{"compound": "O-deficient t-ZrO₂ (P42/nmc) with 3.12% of O sites vacant and uncompensated", "system": "stress-free, Zr32O62 cell", "method": "r²SCAN+rVV10", "theoretical density [g/cm3]": 6.069, "effective polar phonon wavenumber [cm⁻¹]": 214}
{"compound": "monoclinic (P21/c) HfO2 with Al on 6.25% of the cation sites and Nb on 6.25% of the cation sites", "system": "clamped to the polar phase's (001) plane at -2% biaxial strain, in its own lowest orientation, one quasi-random Hf28Al2Nb2O64 cell", "method": "r²SCAN+rVV10", "theoretical density [g/cm3]": 9.871, "effective polar phonon wavenumber [cm⁻¹]": 356}
{"compound": "La-doped monoclinic HfO₂ (P21/c) with La on 12.5% of cation sites and charge-compensating vacancies on 3.12% of O sites", "system": "clamped to the polar phase's (001) plane at 0% biaxial strain, in its own lowest orientation, one quasi-random Hf28La4O62 cell", "method": "r²SCAN+rVV10", "theoretical density [g/cm3]": 9.591, "effective polar phonon wavenumber [cm⁻¹]": 322}
{"compound": "a-Ta₅₀C₂₅N₂₅", "system": "without spin", "method": "RPBE on rescaled r²SCAN cells", "remark": "not checked against measurements; a learned potential made the glass", "mass density, ρ [g/cm3]": 12.90}
{"compound": "polar orthorhombic HfO₂ (space group 29) with a cation-site Ti fraction of 6.25%", "system": "(001) film at -3% biaxial strain, one quasi-random Hf30Ti2O64 cell", "method": "r²SCAN+rVV10", "theoretical density [g/cm3]": 10.665, "effective polar phonon wavenumber [cm⁻¹]": 333}
{"compound": "wurtzite Al0.75Sc0.25N with Ti on 8.33% of the cation sites and C on 8.33% of the anion sites", "system": "stress-free, one quasi-random Al32Sc12Ti4C4N44 cell", "method": "r²SCAN+rVV10", "theoretical density [g/cm3]": 3.420, "effective polar phonon wavenumber perpendicular to c [cm⁻¹]": 617, "effective polar phonon frequency along c [cm⁻¹]": 486}
{"compound": "Tb-doped monoclinic ZrO₂ (P21/c) with Tb on 6.25% of cation sites and charge-compensating vacancies on 1.56% of O sites", "system": "stress-free, one quasi-random Zr30Tb2O63 cell", "method": "r²SCAN+rVV10", "theoretical density [g/cm3]": 5.924, "effective polar phonon wavenumber [cm⁻¹]": 344}
{"compound": "La-substituted polar orthorhombic HfO₂ with La on 6.25% of cation sites and 1.56% of the O sites vacant to compensate it", "system": "(111) film at 0% biaxial strain, one quasi-random Hf30La2O63 cell", "method": "r²SCAN+rVV10", "theoretical density [g/cm3]": 10.192, "effective polar phonon wavenumber [cm⁻¹]": 296}
{"compound": "ZrO₂:(Sc,F) in the polar Pca2₁ phase, 12.5% cation-site Sc and 6.25% anion-site F", "system": "stress-free, one quasi-random Zr28Sc4O60F4 cell", "method": "r²SCAN+rVV10", "theoretical density [g/cm3]": 5.779, "effective polar phonon wavenumber [cm⁻¹]": 311}
{"compound": "tetragonal (P42/nmc) Hf0.75Zr0.25O2 with Al on 12.5% of the cation sites and compensating vacancies on 3.12% of the O sites", "system": "stress-free, one quasi-random Hf21Zr7Al4O62 cell", "method": "r²SCAN+rVV10", "remark": "the tetragonal cell is distorted, and is tetragonal only on average", "theoretical density [g/cm3]": 8.682, "effective polar phonon wavenumber [cm⁻¹]": 211}
{"compound": "HfO₂:(Ta,N) in the polar Pca2₁ phase, 3.12% cation-site Ta and 1.56% anion-site N", "system": "stress-free, one quasi-random Hf31TaO63N cell", "method": "r²SCAN+rVV10", "theoretical density [g/cm3]": 10.576, "effective polar phonon wavenumber [cm⁻¹]": 312}
{"compound": "LuAl₂", "space_group": "Fd3̄m", "system": "Lu lattice sites left vacant at random, 5.9 per 100 lattice sites, or 18% of the Lu sites", "method": "GGA-PBEsol", "calculated density [g/cm3]": 5.85, "(V − V_perfect)/V_perfect at equal number of lattice sites (uncertainty ≥ 0.5 pp) [%]": -1.1}
{"compound": "polar orthorhombic HfO₂ (space group 29) with a cation-site Sn fraction of 25%", "system": "stress-free, one quasi-random Hf24Sn8O64 cell", "method": "r²SCAN+rVV10", "theoretical density [g/cm3]": 9.743, "effective polar phonon wavenumber [cm⁻¹]": 293}
{"compound": "O-deficient t-HfO₂ (P42/nmc) with 6.25% of O sites vacant and uncompensated", "system": "stress-free, Hf32O60 cell", "method": "r²SCAN+rVV10", "remark": "the tetragonal cell is distorted, and is tetragonal only on average", "theoretical density [g/cm3]": 10.554, "effective polar phonon wavenumber [cm⁻¹]": 213}
{"compound": "HfO₂:(V,N) in the polar Pca2₁ phase, 6.25% cation-site V and 3.12% anion-site N", "system": "stress-free, one quasi-random Hf30V2O62N2 cell", "method": "r²SCAN+rVV10", "theoretical density [g/cm3]": 10.187, "effective polar phonon wavenumber [cm⁻¹]": 301}
{"compound": "TiSi", "space_group": "Pnma", "system": "chemical (antisite) disorder, long-range order parameter 0.50, where 1 is ordered and 0 random", "method": "GGA-PBEsol", "remark": "the lattice partly rebuilt itself on relaxing; a cell changed shape, which a film might not allow", "calculated density [g/cm3]": 4.20, "(V − V_perfect)/V_perfect at equal number of lattice sites (uncertainty ≥ 0.5 pp) [%]": 3.5}
{"compound": "monoclinic (P21/c) HfO2 with Y on 12.5% of the cation sites and compensating vacancies on 3.12% of the O sites", "system": "clamped to the polar phase's (111) plane at +2% biaxial strain, in its own lowest orientation, one quasi-random Hf28Y4O62 cell", "method": "r²SCAN+rVV10", "theoretical density [g/cm3]": 9.688, "effective polar phonon wavenumber [cm⁻¹]": 332}
{"compound": "solid Zn(C11H22N2OPS)2 (C11H22N2OPS has SMILES CC(C)P([S-])(=NC(=O)N1CCCC1)C(C)C)", "system": "molecular crystal, space group P-1, 2 formula units per primitive cell", "method": "rev-vdW-DF2", "crystal density [g/cm3]": 1.403, "Γ-point frequency of the lowest optical branch [cm⁻¹]": 26}
{"compound": "solid Zr(C7H14NO)4 (C7H14NO has SMILES CC(C)N=C([O-])C(C)C)", "system": "molecular crystal, space group P-1, 4 formula units per primitive cell", "method": "rev-vdW-DF2", "crystal density [g/cm3]": 1.255}
{"compound": "MoSi₂", "space_group": "I4/mmm", "system": "Mo lattice sites left vacant at random, 3.2 per 100 lattice sites, or 10% of the Mo sites", "method": "GGA-PBEsol", "calculated density [g/cm3]": 6.02, "(V − V_perfect)/V_perfect at equal number of lattice sites (uncertainty ≥ 0.5 pp) [%]": -0.9}
{"compound": "solid Ga(py)Br3", "system": "molecular crystal, space group P21/c, 4 formula units per primitive cell", "method": "rev-vdW-DF2", "crystal density [g/cm3]": 2.616, "lattice parameter along the unique axis [Å]": 16.160}
{"compound": "Fe-substituted polar orthorhombic Hf₀.₅Zr₀.₅O₂ with Fe on 6.25% of cation sites and 1.56% of the O sites vacant to compensate it", "system": "stress-free, one quasi-random Hf15Zr15Fe2O63 cell", "method": "r²SCAN+rVV10", "theoretical density [g/cm3]": 8.025, "effective polar phonon wavenumber [cm⁻¹]": 299}
{"compound": "amorphous Ru₈₀Al₂₀ (a-Ru₈₀Al₂₀)", "system": "melt-quenched", "method": "GGA-PBEsol", "remark": "one sample is partly crystalline; a learned potential made the glass", "mass density ρ [g/cm3]": 10.4}
{"compound": "AlN (wurtzite), Mg content 25% and Hf content 25% of cation sites", "system": "stress-free, one quasi-random Al24Mg12Hf12N48 cell", "method": "r²SCAN+rVV10", "theoretical density [g/cm3]": 5.454, "effective polar phonon wavenumber perpendicular to c [cm⁻¹]": 586, "effective polar phonon frequency along c [cm⁻¹]": 435}